DFT results

When RbGaSi7Te12 (space group P1) (temperature: 300) is calculated with Boltzmann equation in r2SCAN, the r2SCAN Boltzmann-equation mean phonon linewidth relative to frequency at room temperature is 11.12 %.

We ran Boltzmann equation in r2SCAN+rVV10 on monoclinic Cu<sub>9</sub>Sc<sub>5</sub>Se<sub>12</sub> (copper scandium selenide) (space group Pm, #6) and found that its r2SCAN Boltzmann-equation mean phonon linewidth relative to frequency at room temperature is 8.15 %.

When Gd2O3 (space group R-3c) (temperature: 300) is calculated with Boltzmann equation in r2SCAN, the r2SCAN Boltzmann-equation mean phonon linewidth relative to frequency at room temperature is 2.03 % and the fractional contribution of intermode tunnelling to κ<sub>ph</sub> at room temperature from the phonon Boltzmann equation in r2SCAN is 2.81 %.

When tetragonal Mg<sub>3</sub>VS<sub>4</sub> (magnesium vanadium sulfide) (space group I4/mmm, #139) (temperature: 300) is calculated with Boltzmann equation in r2SCAN+rVV10, the r2SCAN Boltzmann-equation mean phonon linewidth relative to frequency at room temperature is 1.00 % and the fractional contribution of intermode tunnelling to κ<sub>ph</sub> at room temperature from the phonon Boltzmann equation in r2SCAN is 2.00 %.

When monoclinic Gd<sub>2</sub>CoIrB<sub>4</sub> (gadolinium cobalt iridium boride) (space group P2<sub>1</sub>/m, #11) (temperature: 300) is calculated with Boltzmann equation in r2SCAN+rVV10, the r2SCAN Boltzmann-equation mean phonon linewidth relative to frequency at room temperature is 0.62 % and the fractional contribution of intermode tunnelling to κ<sub>ph</sub> at room temperature from the phonon Boltzmann equation in r2SCAN is 0.55 %.

When monoclinic V<sub>3</sub>Na<sub>8</sub>KO<sub>3</sub>S<sub>9</sub> (space group Cc, #9) (temperature: 300) is calculated with Boltzmann equation in r2SCAN, the r2SCAN Boltzmann-equation mean phonon linewidth relative to frequency at room temperature is 7.30 % and the fractional contribution of intermode tunnelling to κ<sub>ph</sub> at room temperature from the phonon Boltzmann equation in r2SCAN is 38.73 %.

We ran Boltzmann equation in r2SCAN on rhombohedral Cu<sub>3</sub>Au<sub>3</sub>Ta<sub>2</sub>Se<sub>8</sub> (copper gold tantalum selenide) (space group R3m, #160) (temperature: 300) and found that its r2SCAN Boltzmann-equation mean phonon linewidth relative to frequency at room temperature is 5.32 % and its fractional contribution of intermode tunnelling to κ<sub>ph</sub> at room temperature from the phonon Boltzmann equation in r2SCAN is 19.55 %.

When rhombohedral GdLuO<sub>3</sub> (gadolinium lutetium oxide) (space group R-3, #148) (temperature: 300) is calculated with Boltzmann equation in r2SCAN, the r2SCAN Boltzmann-equation mean phonon linewidth relative to frequency at room temperature is 1.97 % and the fractional contribution of intermode tunnelling to κ<sub>ph</sub> at room temperature from the phonon Boltzmann equation in r2SCAN is 2.62 %.

We ran Boltzmann equation in r2SCAN+rVV10 on Tl3InSe3 (space group P-1) (temperature: 300) and found that its r2SCAN Boltzmann-equation mean phonon linewidth relative to frequency at room temperature is 10.40 %.

When orthorhombic GdRuZnB<sub>6</sub> (gadolinium ruthenium zinc boride) (space group Pbam, #55) (temperature: 300) is calculated with Boltzmann equation in r2SCAN, the r2SCAN Boltzmann-equation mean phonon linewidth relative to frequency at room temperature is 0.86 % and the fractional contribution of intermode tunnelling to κ<sub>ph</sub> at room temperature from the phonon Boltzmann equation in r2SCAN is 6.05 %.

When triclinic K<sub>4</sub>MgP<sub>14</sub> (potassium magnesium phosphide) (space group P-1, #2) (temperature: 300) is calculated with Boltzmann equation in r2SCAN, the r2SCAN Boltzmann-equation mean phonon linewidth relative to frequency at room temperature is 8.11 %.

We ran Boltzmann equation in r2SCAN on cubic WSnO<sub>4</sub> (temperature: 300) and found that its r2SCAN Boltzmann-equation mean phonon linewidth relative to frequency at room temperature is 11.10 %.